First-principles data

compound; symmetry; case; functional; remark; result
calcium aluminum selenide (Ca2Al2Se5); P-3m1; -; MN12-SX; -; "calculated smallest direct gap 2.072 eV; hole mass (harmonic mean over directions) 0.664 m_e"
BeTe; F-43m; -; GGA-PBEsol; -; volume 22 Å³/atom
Ba2SrAl2SnSe9; P-3m1; -; GGA-PBEsol; -; volume 26 Å³/atom
indium gallium oxide (InGaO3); C2/c; -; GGA-PBEsol; -; electron effective mass 0.20 m_e
Ca2PtAu intermetallic; Amm2; -1.2% strain applied along the [100] axis; GGA-PBEsol; -; calculated band gap 0.0 eV
lead tin sulfide (Pb2SnS3); Amm2; -1.5% strain applied along the [001] axis; r²SCAN+rVV10; -; calculated smallest direct gap 0.980 eV
TaSi4C5; P3m1; -; PET-MAD-S 1.6 (machine-learned potential); -; formation energy -0.2 eV/atom
Rb2MnFeC6N6; Fm-3m; on the lattice of Cs2MnFeC6N6; LDA; doubtful: a control may not isolate what it is meant to, or may not be quite as described; magnetic moment 0.3 μB/atom